Calculated properties

Task: estimate the DFT-r2SCAN result for LaFePdSi2 (I-4m2).
Answer: La-5d N(E_F) per eV per La atom 0.51, La-4f N(E_F) per eV per La atom 0.044, Fe-3d N(E_F) per eV per Fe atom 0.91, Pd-4d N(E_F) per eV per Pd atom 0.15 and Si-3p N(E_F) per eV per Si atom 0.17

Task: estimate the DFT-r2SCAN result for SrSc₂(SeO₃)₄ (P1̄).
Answer: energy offset between the first and second valence bands 0.23 eV

Task: estimate the r2SCAN+rVV10 result for C₁₈H₃₆F₆N₄NiO₆S₄ (P1̄).
Answer: electron effective mass along an axis tilted 22 degrees from [011̄] 21 m_e

Task: estimate the DFT-r2SCAN result for Fr₃RuH₇ (Fmm2).
Answer: m_e* along b 0.29 m_e, conduction-band effective mass along c 0.93 m_e and electron effective mass m_e* along the a direction 1.0 m_e